First-principles data

ωB97M-V/SMD//B3LYP-D4 predicts that the aqueous Si(CH$_{3}$)$_{3}$-NHSiH$_{3}$ + HF + H$_{3}$O⁺ reaction (Si–N cleavage, SiCN cluster model) (with 3 extra waters treated explicitly, 1 mol L⁻¹ preassembled etchant, direct pathway involving no adduct) (remark: this method missed its lab check; ωB97M-V's Si-N barriers are far below those from measured etch rates) has a gas-phase electronic part of the Gibbs energy barrier at 25 °C of 46.7 kJ/mol, a continuum solvation part of the Gibbs energy barrier at 25 °C of -24.5 kJ/mol, a zero-point part of the Gibbs energy barrier at 25 °C of 3.2 kJ/mol, a thermal enthalpy part of the Gibbs energy barrier at 25 °C of -2.8 kJ/mol and an entropic (-TΔS) part of the Gibbs energy barrier at 25 °C of 4.6 kJ/mol.
ωB97M-V/SMD//B3LYP-D4 predicts that the aqueous cleavage of the Si-O bond of Si(OH)2F-OSiH3 (a cluster model of SiO2) by water (helped by NH4⁺) (3 extra explicit H2O, [etchant] = 1 M, associative pathway) (remark: this method missed its lab check) has a gas-phase electronic part of the Gibbs energy barrier at 25 °C of 17.7 kJ/mol, a continuum solvation part of the Gibbs energy barrier at 25 °C of -31.2 kJ/mol, a zero-point part of the Gibbs energy barrier at 25 °C of 12.4 kJ/mol, a thermal enthalpy part of the Gibbs energy barrier at 25 °C of -4.2 kJ/mol and an entropic (-TΔS) part of the Gibbs energy barrier at 25 °C of 62.9 kJ/mol.
ωB97M-V/SMD//B3LYP-D4 gives the wet-etch step in which HCl in water breaks the Sn-O bond of the SnO$_{2}$ cluster model Sn(OH)$_{3}$-OSn(OH)$_{3}$ (3 extra explicit H2O, [preassociated etchant] = 1 M, via initial coordination of the entering group to the metal) (remark: this method missed its lab check; the metal has fewer neighbors than in many solids, so may react far more easily than its film; the metal may hold too few waters; ωB97M-V's barriers on metals are below measured ones; forms with a further bridge, which can be much lower, were left out) a gas-phase electronic part of the Gibbs energy barrier at 25 °C of 17.9 kJ/mol, a continuum solvation part of the Gibbs energy barrier at 25 °C of 23.8 kJ/mol, a zero-point part of the Gibbs energy barrier at 25 °C of 1.9 kJ/mol, a thermal enthalpy part of the Gibbs energy barrier at 25 °C of -2.7 kJ/mol and an entropic (-TΔS) part of the Gibbs energy barrier at 25 °C of 5.5 kJ/mol.
ωB97M-V/SMD//B3LYP-D4 predicts that aqueous-phase Si–Cl hydrolysis of SiH$_{3}$-Cl by H2O (associative reaction in pure water with 3 more waters included explicitly) (remark: this method missed its lab check) has a gas-phase electronic part of the Gibbs energy barrier at 25 °C of 45.9 kJ/mol, a continuum solvation part of the Gibbs energy barrier at 25 °C of -60.5 kJ/mol, a zero-point part of the Gibbs energy barrier at 25 °C of -0.5 kJ/mol, a thermal enthalpy part of the Gibbs energy barrier at 25 °C of -0.9 kJ/mol and an entropic (-TΔS) part of the Gibbs energy barrier at 25 °C of 38.2 kJ/mol.
ωB97M-V/SMD//B3LYP-D4 gives the aqueous cleavage of the Si-H bond of SiH-H on an edge of a ten-atom cage cut from silicon and capped with H, as on a (100) face (a cluster model of silicon) by HF2⁻ (3 extra explicit H2O, [etchant] = 1 M, associative pathway) (remark: this method missed its lab check; a structure keeps a stray imaginary mode; the vibrations don't confirm a saddle; B3LYP-D4 and ωB97M-V disagree, so the saddle may be misplaced) a gas-phase electronic part of the Gibbs energy barrier at 25 °C of -16.7 kJ/mol, a continuum solvation part of the Gibbs energy barrier at 25 °C of 62.6 kJ/mol, a zero-point part of the Gibbs energy barrier at 25 °C of 2.6 kJ/mol, a thermal enthalpy part of the Gibbs energy barrier at 25 °C of 6.8 kJ/mol and an entropic (-TΔS) part of the Gibbs energy barrier at 25 °C of 40.9 kJ/mol.
ωB97M-V/SMD//B3LYP-D4 predicts that the aqueous cleavage of the Ge-O bond of Ge(GeH3)3-OH (a cluster model of germanium) by HF2⁻ (3 further explicit waters, etchant at 1 mol/L, associative path) (remark: this method missed its lab check) has a gas-phase electronic part of the Gibbs energy barrier at 25 °C of -43.3 kJ/mol, a continuum solvation part of the Gibbs energy barrier at 25 °C of 46.9 kJ/mol, a zero-point part of the Gibbs energy barrier at 25 °C of -3.1 kJ/mol, a thermal enthalpy part of the Gibbs energy barrier at 25 °C of 0.5 kJ/mol and an entropic (-TΔS) part of the Gibbs energy barrier at 25 °C of 54.2 kJ/mol.
ωB97M-V/SMD//B3LYP-D4 gives the aqueous Si(GeH$_{3}$)(OH)$_{2}$-GeH$_{3}$ + HF + H$_{3}$O⁺ reaction (Si–Ge cleavage, SiGe cluster model) (extra explicit H2O: 3, etchant: 1 mol/L, preassociated, mechanism: associative) (remark: this method missed its lab check; ωB97M-V's barriers for Ge and SiGe are far above those from measured etch rates) a gas-phase electronic part of the Gibbs energy barrier at 25 °C of 86.6 kJ/mol, a continuum solvation part of the Gibbs energy barrier at 25 °C of -92.0 kJ/mol, a zero-point part of the Gibbs energy barrier at 25 °C of 19.2 kJ/mol, a thermal enthalpy part of the Gibbs energy barrier at 25 °C of -1.6 kJ/mol and an entropic (-TΔS) part of the Gibbs energy barrier at 25 °C of 57.7 kJ/mol.
ωB97M-V/SMD//B3LYP-D4 predicts that Zr silicate Zr-O scission by HF$_{2}$⁻ (Zr(OH)$_{3}$-OSi(OH)$_{3}$ cluster, aqueous phase) (pathway with the entering group first bound to the metal, at 1 M etchant with 3 more explicit waters) (remark: this method missed its lab check; the metal has fewer neighbors than in many solids, so may react far more easily than its film; the metal may hold too few waters; ωB97M-V's barriers on metals are below measured ones; forms with a further bridge, which can be much lower, were left out) has a gas-phase electronic part of the Gibbs energy barrier at 25 °C of 38.2 kJ/mol, a continuum solvation part of the Gibbs energy barrier at 25 °C of 19.3 kJ/mol, a zero-point part of the Gibbs energy barrier at 25 °C of -3.8 kJ/mol, a thermal enthalpy part of the Gibbs energy barrier at 25 °C of -1.9 kJ/mol and an entropic (-TΔS) part of the Gibbs energy barrier at 25 °C of 3.0 kJ/mol.
ωB97M-V/SMD//B3LYP-D4 predicts that the aqueous cleavage of the In-O bond of In(OH)2(H2O)-OZn(OH)(H2O)2 (a cluster model of an oxide of In, Ga, Zn or Sn, such as IGZO or ITO) by HF2⁻ (pathway with the entering group first bound to the metal, at 1 M etchant with 3 more explicit waters) (remark: this method missed its lab check; the metal has fewer neighbors than in many solids, so may react far more easily than its film; the metal may hold too few waters; ωB97M-V's barriers on metals are below measured ones; forms with a further bridge, which can be much lower, were left out) has a gas-phase electronic part of the Gibbs energy barrier at 25 °C of 61.3 kJ/mol, a continuum solvation part of the Gibbs energy barrier at 25 °C of -16.0 kJ/mol, a zero-point part of the Gibbs energy barrier at 25 °C of -13.4 kJ/mol, a thermal enthalpy part of the Gibbs energy barrier at 25 °C of -2.8 kJ/mol and an entropic (-TΔS) part of the Gibbs energy barrier at 25 °C of 5.7 kJ/mol.
ωB97M-V/SMD//B3LYP-D4 gives the H$_{3}$PO$_{4}$-promoted aqueous-phase hydrolysis of the Si-O linkage in the Si(OSiH$_{3}$)$_{2}$Cl-OSiH$_{3}$ cluster representing SiO$_{2}$ (3 extra explicit H2O, [etchant] = 1 M, associative pathway) (remark: this method missed its lab check) a gas-phase electronic part of the Gibbs energy barrier at 25 °C of -7.1 kJ/mol, a continuum solvation part of the Gibbs energy barrier at 25 °C of 16.9 kJ/mol, a zero-point part of the Gibbs energy barrier at 25 °C of 3.6 kJ/mol, a thermal enthalpy part of the Gibbs energy barrier at 25 °C of -6.0 kJ/mol and an entropic (-TΔS) part of the Gibbs energy barrier at 25 °C of 75.2 kJ/mol.
ωB97M-V/SMD//B3LYP-D4 gives the wet-etch step in which H$_{3}$PO$_{4}$ in water breaks the Si-O bond of the SiO$_{2}$ cluster model Si(OH)F$_{2}$-OSiH$_{3}$ (3 extra explicit H2O, [etchant] = 1 M, associative pathway) (remark: this method missed its lab check) a gas-phase electronic part of the Gibbs energy barrier at 25 °C of -98.2 kJ/mol, a continuum solvation part of the Gibbs energy barrier at 25 °C of 79.4 kJ/mol, a zero-point part of the Gibbs energy barrier at 25 °C of 8.4 kJ/mol, a thermal enthalpy part of the Gibbs energy barrier at 25 °C of -2.8 kJ/mol and an entropic (-TΔS) part of the Gibbs energy barrier at 25 °C of 61.5 kJ/mol.
ωB97M-V/SMD//B3LYP-D4 gives the oxidative reaction of CH3C(O)OOH with the Si–Si linkage of the silicon model cluster Si(SiH$_{3}$)F$_{2}$–SiH$_{3}$ in aqueous medium (microsolvated by 3 additional H2O, c(etchant) = 1 mol/L, oxidation in multiple steps) (remark: this method missed its lab check) a gas-phase electronic part of the Gibbs energy barrier at 25 °C of 67.2 kJ/mol, a continuum solvation part of the Gibbs energy barrier at 25 °C of -63.1 kJ/mol, a zero-point part of the Gibbs energy barrier at 25 °C of 0.3 kJ/mol, a thermal enthalpy part of the Gibbs energy barrier at 25 °C of -0.8 kJ/mol and an entropic (-TΔS) part of the Gibbs energy barrier at 25 °C of 54.6 kJ/mol.
ωB97M-V/SMD//B3LYP-D4 predicts that Ti-O bond breaking by OH⁻(aq) in TiO$_{2}$ modeled as a TiF$_{3}$-OTi(OH)$_{3}$ cluster (explicit solvation by 3 extra waters, 1 molar etchant, hydrolytic mechanism) (remark: this method missed its lab check; the metal has fewer neighbors than in many solids, so may react far more easily than its film; the metal may hold too few waters; ωB97M-V's barriers on metals are below measured ones; forms with a further bridge, which can be much lower, were left out) has a gas-phase electronic part of the Gibbs energy barrier at 25 °C of 36.3 kJ/mol, a continuum solvation part of the Gibbs energy barrier at 25 °C of 19.8 kJ/mol, a zero-point part of the Gibbs energy barrier at 25 °C of -9.0 kJ/mol, a thermal enthalpy part of the Gibbs energy barrier at 25 °C of 0.4 kJ/mol and an entropic (-TΔS) part of the Gibbs energy barrier at 25 °C of -2.9 kJ/mol.
ωB97M-V/SMD//B3LYP-D4 predicts that the aqueous cleavage of the Ge-Ge bond of GeH3-GeH3 (a cluster model of germanium) by water (microsolvated by 3 additional waters, in pure water, direct adduct-free channel) (remark: this method missed its lab check; rough, as its top isn't a saddle; ωB97M-V's barriers for Ge and SiGe are far above those from measured etch rates) has a gas-phase electronic part of the Gibbs energy barrier at 25 °C of 260.8 kJ/mol, a continuum solvation part of the Gibbs energy barrier at 25 °C of -122.8 kJ/mol, a zero-point part of the Gibbs energy barrier at 25 °C of -4.9 kJ/mol, a thermal enthalpy part of the Gibbs energy barrier at 25 °C of 3.5 kJ/mol and an entropic (-TΔS) part of the Gibbs energy barrier at 25 °C of 29.3 kJ/mol.
ωB97M-V/SMD//B3LYP-D4 gives H$_{3}$PO$_{4}$-assisted hydrolysis of the Si–N bond in the silicon nitride cluster model Si(NH$_{2}$)(OH)$_{2}$-N(SiH$_{3}$)$_{2}$ in aqueous solution (3 extra explicit H2O, [etchant] = 1 M, associative pathway) (remark: this method missed its lab check; ωB97M-V's Si-N barriers are far below those from measured etch rates) a gas-phase electronic part of the Gibbs energy barrier at 25 °C of 102.6 kJ/mol, a continuum solvation part of the Gibbs energy barrier at 25 °C of -76.4 kJ/mol, a zero-point part of the Gibbs energy barrier at 25 °C of 0.0 kJ/mol, a thermal enthalpy part of the Gibbs energy barrier at 25 °C of 0.4 kJ/mol and an entropic (-TΔS) part of the Gibbs energy barrier at 25 °C of 0.3 kJ/mol.
ωB97M-V/SMD//B3LYP-D4 predicts that aqueous-phase Si-N cleavage by HF + H$_{3}$PO$_{4}$ in Si(OH)$_{3}$-N(SiH$_{3}$)$_{2}$ (SiN cluster model) (extra explicit H2O: 3, etchant: 1 mol/L, preassociated, mechanism: associative) (remark: this method missed its lab check; ωB97M-V's Si-N barriers are far below those from measured etch rates) has a gas-phase electronic part of the Gibbs energy barrier at 25 °C of -74.9 kJ/mol, a continuum solvation part of the Gibbs energy barrier at 25 °C of 54.6 kJ/mol, a zero-point part of the Gibbs energy barrier at 25 °C of 16.0 kJ/mol, a thermal enthalpy part of the Gibbs energy barrier at 25 °C of -5.2 kJ/mol and an entropic (-TΔS) part of the Gibbs energy barrier at 25 °C of 67.6 kJ/mol.
ωB97M-V/SMD//B3LYP-D4 predicts that the aqueous cleavage of the Ga-N bond of Ga(OH)2(H2O)-NHGa(OH)2(H2O) (a cluster model of GaN) by acid hydrolysis with H3O⁺ (3 further explicit waters, etchant at 1 mol/L, hydrolysis) (remark: this method missed its lab check; the metal has fewer neighbors than in many solids, so may react far more easily than its film; the metal may hold too few waters; ωB97M-V's barriers on metals are below measured ones; forms with a further bridge, which can be much lower, were left out) has a gas-phase electronic part of the Gibbs energy barrier at 25 °C of 55.8 kJ/mol, a continuum solvation part of the Gibbs energy barrier at 25 °C of 19.0 kJ/mol, a zero-point part of the Gibbs energy barrier at 25 °C of -8.7 kJ/mol, a thermal enthalpy part of the Gibbs energy barrier at 25 °C of -0.3 kJ/mol and an entropic (-TΔS) part of the Gibbs energy barrier at 25 °C of -0.9 kJ/mol.
ωB97M-V/SMD//B3LYP-D4 predicts that the aqueous cleavage of the Si-O bond of Si(OH)F2-OSiH3 (a cluster model of SiO2) by water (helped by ethylenediamine) (3 further explicit waters, etchant at 1 mol/L, associative path) (remark: this method missed its lab check) has a gas-phase electronic part of the Gibbs energy barrier at 25 °C of 84.5 kJ/mol, a continuum solvation part of the Gibbs energy barrier at 25 °C of -29.5 kJ/mol, a zero-point part of the Gibbs energy barrier at 25 °C of -5.2 kJ/mol, a thermal enthalpy part of the Gibbs energy barrier at 25 °C of -1.0 kJ/mol and an entropic (-TΔS) part of the Gibbs energy barrier at 25 °C of 0.8 kJ/mol.
ωB97M-V/SMD//B3LYP-D4 predicts that the hydrolysis of the Ge-Ge bond in GeH$_{2}$F-GeH$_{3}$ (a cluster model of germanium) in aqueous solution (associative reaction in pure water with 3 more waters included explicitly) (remark: this method missed its lab check; ωB97M-V's barriers for Ge and SiGe are far above those from measured etch rates) has a gas-phase electronic part of the Gibbs energy barrier at 25 °C of 147.1 kJ/mol, a continuum solvation part of the Gibbs energy barrier at 25 °C of -40.7 kJ/mol, a zero-point part of the Gibbs energy barrier at 25 °C of -0.2 kJ/mol, a thermal enthalpy part of the Gibbs energy barrier at 25 °C of -0.8 kJ/mol and an entropic (-TΔS) part of the Gibbs energy barrier at 25 °C of 44.5 kJ/mol.
ωB97M-V/SMD//B3LYP-D4 predicts that Zr-N bond breaking by aqueous HF etchant on surface-oxidized Zr nitride (surface cluster model ZrF$_{3}$-NHZr(OH)$_{3}$) (pathway with the entering group first bound to the metal, at 1 M etchant with 3 more explicit waters) (remark: this method missed its lab check; the metal has fewer neighbors than in many solids, so may react far more easily than its film; the metal may hold too few waters; ωB97M-V's barriers on metals are below measured ones; forms with a further bridge, which can be much lower, were left out) has a gas-phase electronic part of the Gibbs energy barrier at 25 °C of 65.0 kJ/mol, a continuum solvation part of the Gibbs energy barrier at 25 °C of -0.4 kJ/mol, a zero-point part of the Gibbs energy barrier at 25 °C of -4.6 kJ/mol, a thermal enthalpy part of the Gibbs energy barrier at 25 °C of -0.7 kJ/mol and an entropic (-TΔS) part of the Gibbs energy barrier at 25 °C of 1.5 kJ/mol.
ωB97M-V/SMD//B3LYP-D4 predicts that the aqueous cleavage of the Si-H bond of Si(OSiH3)3-H (a cluster model of silicon's native oxide) by HF with acetic acid (extra explicit H2O: 3, etchant: 1 mol/L, preassociated, mechanism: associative) (remark: this method missed its lab check) has a gas-phase electronic part of the Gibbs energy barrier at 25 °C of 31.6 kJ/mol, a continuum solvation part of the Gibbs energy barrier at 25 °C of -16.7 kJ/mol, a zero-point part of the Gibbs energy barrier at 25 °C of 1.7 kJ/mol, a thermal enthalpy part of the Gibbs energy barrier at 25 °C of -2.4 kJ/mol and an entropic (-TΔS) part of the Gibbs energy barrier at 25 °C of 66.7 kJ/mol.
ωB97M-V/SMD//B3LYP-D4 gives the H$_{3}$PO$_{4}$-promoted aqueous-phase hydrolysis of the B-N linkage in the B(OH)$_{2}$-NHSiH$_{3}$ cluster representing SiBN (3 extra explicit H2O, [etchant] = 1 M, associative pathway) (remark: this method missed its lab check) a gas-phase electronic part of the Gibbs energy barrier at 25 °C of 16.3 kJ/mol, a continuum solvation part of the Gibbs energy barrier at 25 °C of -23.1 kJ/mol, a zero-point part of the Gibbs energy barrier at 25 °C of 13.2 kJ/mol, a thermal enthalpy part of the Gibbs energy barrier at 25 °C of -1.1 kJ/mol and an entropic (-TΔS) part of the Gibbs energy barrier at 25 °C of 55.4 kJ/mol.
ωB97M-V/SMD//B3LYP-D4 gives Si-Si bond breaking in SiH(GeH$_{3}$)$_{2}$-SiH$_{3}$ (cluster model of SiGe, etchant: HF, solvent: water) (direct reaction in 1 M etchant without forming an adduct, 3 extra explicit solvent waters) (remark: this method missed its lab check) a gas-phase electronic part of the Gibbs energy barrier at 25 °C of 127.7 kJ/mol, a continuum solvation part of the Gibbs energy barrier at 25 °C of -48.8 kJ/mol, a zero-point part of the Gibbs energy barrier at 25 °C of -5.8 kJ/mol, a thermal enthalpy part of the Gibbs energy barrier at 25 °C of 4.2 kJ/mol and an entropic (-TΔS) part of the Gibbs energy barrier at 25 °C of 41.8 kJ/mol.
ωB97M-V/SMD//B3LYP-D4 gives the H$_{3}$PO$_{4}$-promoted aqueous-phase hydrolysis of the Si-O linkage in the Si(OH)F$_{2}$-OSiH$_{3}$ cluster representing SiO$_{2}$ (3 extra explicit H2O, [etchant] = 1 M, associative pathway) (remark: this method missed its lab check) a gas-phase electronic part of the Gibbs energy barrier at 25 °C of -27.8 kJ/mol, a continuum solvation part of the Gibbs energy barrier at 25 °C of 13.1 kJ/mol, a zero-point part of the Gibbs energy barrier at 25 °C of 13.1 kJ/mol, a thermal enthalpy part of the Gibbs energy barrier at 25 °C of -5.6 kJ/mol and an entropic (-TΔS) part of the Gibbs energy barrier at 25 °C of 66.7 kJ/mol.
ωB97M-V/SMD//B3LYP-D4 predicts that the aqueous cleavage of the Zn-O bond of Zn(OH)(H2O)2-OIn(OH)2(H2O) (a cluster model of an oxide of In, Ga, Zn or Sn, such as IGZO or ITO) by acid hydrolysis with H3O⁺ (3 further explicit waters, etchant at 1 mol/L, hydrolysis) (remark: this method missed its lab check; the metal has fewer neighbors than in many solids, so may react far more easily than its film; the metal may hold too few waters; ωB97M-V's barriers on metals are below measured ones; forms with a further bridge, which can be much lower, were left out) has a gas-phase electronic part of the Gibbs energy barrier at 25 °C of 34.1 kJ/mol, a continuum solvation part of the Gibbs energy barrier at 25 °C of -8.0 kJ/mol, a zero-point part of the Gibbs energy barrier at 25 °C of 1.9 kJ/mol, a thermal enthalpy part of the Gibbs energy barrier at 25 °C of -4.0 kJ/mol and an entropic (-TΔS) part of the Gibbs energy barrier at 25 °C of 7.9 kJ/mol.
ωB97M-V/SMD//B3LYP-D4 predicts that the aqueous cleavage of the Si-C bond of Si(OH)3-CH2Cl (a cluster model of a low-k film, as made or after a plasma) by acid hydrolysis with H3O⁺ (direct reaction in 1 M etchant without forming an adduct, 3 extra explicit solvent waters) (remark: this method missed its lab check; probably too high, as the hydronium must stay beside the bond) has a gas-phase electronic part of the Gibbs energy barrier at 25 °C of 116.2 kJ/mol, a continuum solvation part of the Gibbs energy barrier at 25 °C of 14.8 kJ/mol, a zero-point part of the Gibbs energy barrier at 25 °C of 4.6 kJ/mol, a thermal enthalpy part of the Gibbs energy barrier at 25 °C of -5.9 kJ/mol and an entropic (-TΔS) part of the Gibbs energy barrier at 25 °C of 66.1 kJ/mol.
ωB97M-V/SMD//B3LYP-D4 predicts that the aqueous cleavage of the B-O bond of B(OH)2-OSi(OH)3 (a cluster model of borosilicate glass) by HF with H3O⁺ (3 further explicit waters, etchant at 1 mol/L, its parts already together, associative path) (remark: this method missed its lab check) has a gas-phase electronic part of the Gibbs energy barrier at 25 °C of -56.2 kJ/mol, a continuum solvation part of the Gibbs energy barrier at 25 °C of 36.1 kJ/mol, a zero-point part of the Gibbs energy barrier at 25 °C of 9.2 kJ/mol, a thermal enthalpy part of the Gibbs energy barrier at 25 °C of -1.5 kJ/mol and an entropic (-TΔS) part of the Gibbs energy barrier at 25 °C of 59.0 kJ/mol.
ωB97M-V/SMD//B3LYP-D4 predicts that the aqueous oxidation of the Si-Si bond of Si(SiH3)(NH2)(OH)-SiH3 (a cluster model of silicon with nitrogen) by H2O2 (3 further explicit waters, etchant at 1 mol/L, multistep oxidation) (remark: this method missed its lab check) has a gas-phase electronic part of the Gibbs energy barrier at 25 °C of -24.6 kJ/mol, a continuum solvation part of the Gibbs energy barrier at 25 °C of 34.8 kJ/mol, a zero-point part of the Gibbs energy barrier at 25 °C of -0.9 kJ/mol, a thermal enthalpy part of the Gibbs energy barrier at 25 °C of -7.3 kJ/mol and an entropic (-TΔS) part of the Gibbs energy barrier at 25 °C of 67.0 kJ/mol.
ωB97M-V/SMD//B3LYP-D4 predicts that the aqueous oxidation of the Si-Si bond of Si(SiH3)(OH)2-SiH3 (a cluster model of silicon) by H2O2 with F⁻ (3 further explicit waters, etchant at 1 mol/L, its parts already together, multistep oxidation) (remark: this method missed its lab check) has a gas-phase electronic part of the Gibbs energy barrier at 25 °C of -67.0 kJ/mol, a continuum solvation part of the Gibbs energy barrier at 25 °C of 79.5 kJ/mol, a zero-point part of the Gibbs energy barrier at 25 °C of -5.4 kJ/mol, a thermal enthalpy part of the Gibbs energy barrier at 25 °C of 0.7 kJ/mol and an entropic (-TΔS) part of the Gibbs energy barrier at 25 °C of 50.9 kJ/mol.
ωB97M-V/SMD//B3LYP-D4 gives the aqueous cleavage of the Hf-O bond of Hf(OH)3-OTi(OH)3 (a cluster model of doped or mixed HfO2) by acid hydrolysis with H3O⁺ (explicit solvation by 3 extra waters, 1 molar etchant, hydrolytic mechanism) (remark: this method missed its lab check; the metal has fewer neighbors than in many solids, so may react far more easily than its film; the metal may hold too few waters; ωB97M-V's barriers on metals are below measured ones; forms with a further bridge, which can be much lower, were left out) a gas-phase electronic part of the Gibbs energy barrier at 25 °C of 102.5 kJ/mol, a continuum solvation part of the Gibbs energy barrier at 25 °C of -31.8 kJ/mol, a zero-point part of the Gibbs energy barrier at 25 °C of 0.8 kJ/mol, a thermal enthalpy part of the Gibbs energy barrier at 25 °C of -4.6 kJ/mol and an entropic (-TΔS) part of the Gibbs energy barrier at 25 °C of 8.8 kJ/mol.
ωB97M-V/SMD//B3LYP-D4 gives the Si–O bond-breaking reaction between H2O and the organosilicate low-k model compound Si(CH$_{3}$)$_{2}$(OH)-OSi(OH)$_{3}$ in the aqueous phase (associative reaction in pure water with 3 more waters included explicitly) (remark: this method missed its lab check) a gas-phase electronic part of the Gibbs energy barrier at 25 °C of 74.0 kJ/mol, a continuum solvation part of the Gibbs energy barrier at 25 °C of -1.4 kJ/mol, a zero-point part of the Gibbs energy barrier at 25 °C of 5.4 kJ/mol, a thermal enthalpy part of the Gibbs energy barrier at 25 °C of -5.2 kJ/mol and an entropic (-TΔS) part of the Gibbs energy barrier at 25 °C of 56.7 kJ/mol.
ωB97M-V/SMD//B3LYP-D4 gives the aqueous cleavage of the Si-Sb bond of SiH2(OH)-SbH2 (a cluster model of antimony-doped silicon) by F⁻ (3 further explicit waters, etchant at 1 mol/L, associative path) (remark: this method missed its lab check) a gas-phase electronic part of the Gibbs energy barrier at 25 °C of -92.0 kJ/mol, a continuum solvation part of the Gibbs energy barrier at 25 °C of 65.6 kJ/mol, a zero-point part of the Gibbs energy barrier at 25 °C of 12.0 kJ/mol, a thermal enthalpy part of the Gibbs energy barrier at 25 °C of -2.7 kJ/mol and an entropic (-TΔS) part of the Gibbs energy barrier at 25 °C of 58.8 kJ/mol.